| Crystal | System | Method | Remark | Result |
|---|---|---|---|---|
| α-cristobalite SiO2(101) with 4.9 OCH3 per nm² | reaction OMe* + MoOCl4 → MoOCl4(OMe)* (bound by one of its O in the place of that OMe), 1.63 nm² cell, gas at 10 Pa | transition-state theory on rev-vdW-DF2//r2SCAN+rVV10 | this method missed its lab check on sticking probabilities; an unconfirmed saddle; with estimated vibrations | Arrhenius activation energy of the reaction from the adsorbed state (250 °C) 1.19 eV; log10 of the rate constant of the reaction from the adsorbed state in s⁻¹ (250 °C) 0.4; log10 of the reverse rate constant in s⁻¹ (250 °C) 2.2; log10 of the forward rate per site in s⁻¹, ignoring the reverse reaction (250 °C) -9.0 |
| a-HfO₂ (6.7 OH/nm²) | reaction [C5H7O2]* + Hf(MeCp)2Me2 → Me* + [C5H7O2]Hf(MeCp)2Me* (Hf(MeCp)2Me2 = dimethylbis(methylcyclopentadienyl)hafnium) at a full inhibitor layer of acetylacetone (enol) (bound by Hacac + OH* → C5H7O2* + H2O; 3.3 per nm²), 1.19 nm² cell, gas at 10 Pa | transition-state theory on ωB97M-V//r2SCAN+rVV10 | not checked against measurements; from a constrained structure, not a true saddle; one patch of a glass that a learned potential made; with estimated vibrations | Arrhenius activation energy of the reaction from the adsorbed state (250 °C) 2.82 eV; log10 of the rate constant of the reaction from the adsorbed state in s⁻¹ (250 °C) -15.8; log10 of the reaction probability per collision (250 °C) -27.3 |
| W(110), with half a layer of O in threefold hollows (2×1) | reaction [C6H6N]* + MoO2Cl2 → Cl* + [C6H6N]MoO2Cl at a full inhibitor layer of aniline (bound by aniline → C6H6N* + ½ H2; 3.5 per nm²), 1.70 nm² cell, gas at 10 Pa | transition-state theory on rev-vdW-DF2//r2SCAN+rVV10 | not checked against measurements; an unconfirmed saddle; with estimated vibrations | Arrhenius activation energy of the reaction from the adsorbed state (400 °C) 1.71 eV; log10 of the rate constant of the reaction from the adsorbed state in s⁻¹ (400 °C) -1.0; log10 of the reverse rate constant in s⁻¹ (400 °C) 4.5; log10 of the reaction probability per collision (400 °C) -16.0 |
| Ru(0001) slab carrying a complete H adlayer in the fcc hollows | reaction Hf(MeCp)2Me(OMe) → C14H19HfO* + H* (by C-H scission; Hf(MeCp)2Me(OMe) = methoxo(methyl)bis(methylcyclopentadienyl)hafnium), 1.01 nm² cell, gas at 10 Pa | transition-state theory on rev-vdW-DF2//r2SCAN+rVV10 | this method missed its lab check on sticking probabilities; another reaction may be faster; crowded by its periodic images | Arrhenius activation energy of the reaction from the adsorbed state (250 °C) 1.47 eV; log10 of the rate constant of the reaction from the adsorbed state in s⁻¹ (250 °C) -1.3 |
| TiN(111), with a full layer of O in the places of the next N, and H on one O in three | reaction Ru(cymene)(chd) → Ru(cymene)* + chd (with further changes of bonds; Ru(cymene)(chd) = (1,3-cyclohexadiene)(p-cymene)ruthenium), 0.93 nm² cell, gas at 10 Pa | transition-state theory on rev-vdW-DF2//r2SCAN+rVV10 | this method missed its lab check on sticking probabilities; crowded by its periodic images; other bonds change too; with estimated vibrations | Arrhenius activation energy of the reaction from the adsorbed state (250 °C) 1.89 eV; log10 of the rate constant of the reaction from the adsorbed state in s⁻¹ (250 °C) -4.2; log10 of the reverse rate constant in s⁻¹ (250 °C) 7.8; log10 of the reaction probability per collision (250 °C) -12.4 |
| Cu(111) (clean surface) | reaction Hf(MeCp)2Me2 → Hf(MeCp)2Me* + Me* (Hf(MeCp)2Me2 = dimethylbis(methylcyclopentadienyl)hafnium) at a full inhibitor layer of butanethiol (bound by BuSH → C4H9S* + ½ H2; 6.1 per nm²), 1.48 nm² cell, gas at 10 Pa | transition-state theory on optB88-vdW//r2SCAN+rVV10 | not checked against measurements; a higher saddle may lie on the way; a surface atom is drawn up, over an unknown barrier; from a constrained structure, not a true saddle; the top may be a constrained point on the way into the layer; with estimated vibrations | Arrhenius activation energy of the reaction from the adsorbed state (250 °C) 3.34 eV; log10 of the rate constant of the reaction from the adsorbed state in s⁻¹ (250 °C) -20.0; log10 of the forward rate per site in s⁻¹, ignoring the reverse reaction (250 °C) -28.8 |
| wurtzite CoO(0001) with 5.7 bridging OH per nm² (a model of cobalt's native oxide) | reaction O-H* + HfCl4 → O-HfCl3* + HCl at a full inhibitor layer of 3-hexyne (bound by hexyne + H* → C6H11*; 2.8 per nm²), 1.40 nm² cell, gas at 10 Pa | transition-state theory on rev-vdW-DF2//r2SCAN+rVV10 | not checked against measurements; from a constrained structure, not a true saddle; the true top may be higher; this method nearly closes the oxide's gap; with estimated vibrations | Arrhenius activation energy of the reaction from the adsorbed state (250 °C) 0.82 eV; log10 of the rate constant of the reaction from the adsorbed state in s⁻¹ (250 °C) 3.7; log10 of the reaction probability per collision (250 °C) -10.8 |